triclinic C10H2F4O2S (P-1) / rVV10 (remark: doubtful) / hole effective mass (harmonic mean over directions): 6.839 m₀
monoclinic SO3 (P2_1/c) / optB88-vdW / hole effective mass (harmonic mean over directions): 3.443 m₀